DFT (r2SCAN) run on ZnBeS2 (I-42d) finished: bulk elastic modulus = 88 GPa
HSE (32% exact exchange) with Kumagai-Oba charge correction run on S incorporated into Al₄₀Ga₈N₄₈ finished: energy depth of the (+/−) defect level = 0.156 eV, correlation energy (U) = 0.141 eV
DFT (r2SCAN) run on SrYAl₆ (P4/nmm) finished: volume per atom = 22 Å3/atom
VASP (PBE, half hole) run on HO–Si(CH2)(O)–O–Si–CCH dimers at +0.5% strain finished: ΔBE(O 1s) = 0.84 eV, Si 2p binding energy shift of the right atom = 1.41 eV
DFT (r2SCAN) run on TaSbO₅ (Cc) finished: calculated band gap = 3.1 eV
DFT (r2SCAN) run on SrNiN (P4₂/mmc), ISPIN = 1 finished: volume per atom = 17 Å3/atom
DFT-PBEsol run on LaNi₃Zn₂ (P6/mmm) finished: ρ = 8.28 g/cc, N(EF) = 0.47 per eV per atom
r2SCAN+rVV10 run on KCuSc₂Te₄ (R3m) finished: net spin moment = 0.0 μB/atom